amorphous Si0.8Zr0.2O1.45N0.36 on GaN
functional: dielectric-dependent PBE0
remark: a learned potential made the glass
calculated Eg (insulator): 6.776 eV

amorphous P0.5Si0.5O1.37N0.59 on GaN
functional: dielectric-dependent PBE0
remark: a learned potential made the glass
calculated Eg (insulator): 7.100 eV

Si covered by Ti₀.₆Sr₀.₄O₁.₆
functional: dielectric-dependent PBE0
remark: a learned potential made the glass; this method failed its lab check
calculated Eg (insulator): 5.617 eV

InP covered by Sc₀.₉Mg₀.₁O₁.₄₅
functional: dielectric-dependent PBE0
remark: a learned potential made the glass; this method failed its lab check
calculated Eg (insulator): 5.964 eV

GaN covered by Al₀.₉Sr₀.₁O₁.₄₅
functional: dielectric-dependent PBE0
remark: a learned potential made the glass
calculated Eg (insulator): 7.158 eV

GaN covered by Tb₂Ti₂O₇
functional: dielectric-dependent PBE0
remark: a learned potential made the glass; 4f levels left out
calculated Eg (insulator): 5.229 eV

amorphous Al0.5Ca0.5O0.76N0.33 on GaN
functional: dielectric-dependent PBE0
remark: a learned potential made the glass
calculated Eg (insulator): 4.352 eV

amorphous Ta1O1.82N0.45 on 4H-SiC
functional: dielectric-dependent PBE0
remark: a learned potential made the glass
calculated Eg (insulator): 4.175 eV

4H-SiC covered by Dy₀.₇Ga₀.₃O₁.₅
functional: dielectric-dependent PBE0
remark: a learned potential made the glass; 4f levels left out
calculated Eg (insulator): 5.471 eV

4H-SiC covered by Ti₀.₅Zr₀.₅O₁.₇₁N₀.₁₉
functional: dielectric-dependent PBE0
remark: a learned potential made the glass
calculated Eg (insulator): 4.238 eV

4H-SiC covered by Ti₀.₉La₀.₁O₁.₉₅
functional: dielectric-dependent PBE0
remark: a learned potential made the glass
calculated Eg (insulator): 4.752 eV

SiGe covered by Sr₀.₆Hf₀.₄O₁.₄
functional: dielectric-dependent PBE0
remark: a learned potential made the glass; this method failed its lab check
calculated Eg (insulator): 5.570 eV